CaFe2O4-type BaDy2S4 (1 0 0) surface, outermost layer Ba, subsurface S
functional: r2SCAN+rVV10
specific surface energy: 0.83 J/m2

LaPd2Al2 (1 0 3) surface (space group P4/nmm), outermost layer PdAl, subsurface PdAl and 2 La
functional: DFT-r2SCAN
specific surface energy: 1.22 J/m2

MnFe2B4 (1 1 2) surface (space group Immm), outermost layer B, subsurface FeB
functional: DFT-r2SCAN
specific surface energy: 1.98 J/m2

Ba4Si3Br2 (1 0 0) surface (space group P21/c), outermost layer Br, subsurface Br
functional: r2SCAN+rVV10
specific surface energy: 0.30 J/m2

CaMgP2O7 (0 0 1) surface (space group P-1), outermost layer 2 O, subsurface O
functional: DFT-r2SCAN
specific surface energy: 0.48 J/m2

Ta2Mo2O11 (0001) surface (space group R-3m), outermost layer O, subsurface Mo
functional: r2SCAN+rVV10
specific surface energy: 0.26 J/m2

body-centered cubic Nb (2 1 1) surface, outermost layer Nb, subsurface Nb
functional: DFT-r2SCAN
specific surface energy: 2.53 J/m2
observed: Nb (Im-3m): mean surface energy 2.1 J/m² (high temperature, near melting point)

Sr2IrN2 (space group I4/mmm), (001) surface, ending in SrN over Ir
functional: DFT-r2SCAN
specific surface energy: 0.75 J/m2

CaCoSi (0 0 1) surface (space group P4/nmm), outermost layer Ca, subsurface Si
functional: r2SCAN+rVV10
specific surface energy: 0.54 J/m2

Ba2SrRuO6 (1 0 1) surface (space group I4/m), outermost layer a half-occupied layer of Sr, subsurface O
functional: DFT-r2SCAN
specific surface energy: 0.96 J/m2

C2H4CuN8O2 (1 0 0) surface (space group P-1), outermost layer H, subsurface 2 N
functional: r2SCAN+rVV10
specific surface energy: 0.28 J/m2

Rh2CuGe (1 0 0) surface (space group Fm-3m), outermost layer a half-occupied layer of CuGe, subsurface 2 Rh
functional: DFT-r2SCAN
specific surface energy: 2.16 J/m2

NaCu4Sb2 (10-11) surface (space group R-3m), outermost layer Cu, subsurface Sb
functional: DFT-r2SCAN
specific surface energy: 0.66 J/m2

high-pressure delta-V2O5 (1 0 0) surface, outermost layer O, subsurface V
functional: DFT-r2SCAN
specific surface energy: 0.35 J/m2

palmierite-type Sr3V2O8 (0001) surface, outermost layer Sr, subsurface 3 O
functional: DFT-r2SCAN
specific surface energy: 0.73 J/m2

SrHg2 (0 1 1) surface (space group Imma), outermost layer Hg, subsurface Sr
functional: DFT-r2SCAN
specific surface energy: 0.52 J/m2

C12H8N4S4Zn (space group C2/c), (110) surface, ending in H over S (out of CS), S, C (out of CS), S and C
functional: r2SCAN+rVV10
specific surface energy: 0.12 J/m2

Pt2In3 (0001) surface (space group P-3m1), outermost layer In, subsurface Pt
functional: DFT-r2SCAN
specific surface energy: 1.03 J/m2

Pr(HF)(BF4)2F (0 0 1) surface (space group P21/m), outermost layer 2 F (out of HF3), subsurface B, F, F, HF (out of HF3) and F
functional: DFT-r2SCAN
specific surface energy: 0.50 J/m2

rock salt NiO (2 1 0) surface, outermost layer NiO, subsurface NiO
functional: r2SCAN+U
specific surface energy: 1.73 J/m2

Mn2O(BO3) (space group P21/c), (1 2 -1) surface, outermost layer O, subsurface O, O and 2 O
functional: r2SCAN+U
specific surface energy: 0.63 J/m2

As2Te3O11 (space group P-1), (01-1) surface, ending in Te3O8 over 3 O
functional: r2SCAN+rVV10
specific surface energy: 0.19 J/m2

SiP2O7 (11-20) surface (space group P63/m), outermost layer a half-occupied layer of O, subsurface a half-occupied layer of O and O
functional: DFT-r2SCAN
specific surface energy: 0.95 J/m2

NiF3 (01-12) surface (space group R-3), outermost layer F, subsurface 2 F
functional: r2SCAN+U
specific surface energy: 0.51 J/m2

BaPtF6 (space group R-3m), (11-20) surface, ending in 2 F over BaPtF2
functional: DFT-r2SCAN
specific surface energy: 0.28 J/m2

Ag3SiF7 (0 1 0) surface (space group Cm), outermost layer Ag, subsurface 2 F
functional: DFT-r2SCAN
specific surface energy: 0.31 J/m2

Sr2YTaO6 (space group P21/c), (10-1) surface, ending in O over O and O
functional: DFT-r2SCAN
specific surface energy: 1.26 J/m2

BaCa2P2 (10-11) surface (space group P-3m1), outermost layer Ca, subsurface P
functional: r2SCAN+rVV10
specific surface energy: 0.61 J/m2

LaPt (0 0 1) surface (space group Cmcm), outermost layer LaPt, subsurface LaPt
functional: DFT-r2SCAN
specific surface energy: 1.11 J/m2

inverse spinel CuGa2O4 (0 0 1) surface (space group Imma), outermost layer a half-occupied layer of Ga, subsurface 2 O
functional: DFT-r2SCAN
specific surface energy: 1.17 J/m2

ErPdTl (10-10) surface (space group P-62m), outermost layer a half-occupied layer of ErPdTl, subsurface Tl
functional: DFT-r2SCAN
specific surface energy: 1.16 J/m2

SbPO4 (0 1 0) surface (space group P21/m), outermost layer O, subsurface SbPO2
functional: r2SCAN+rVV10
specific surface energy: 0.67 J/m2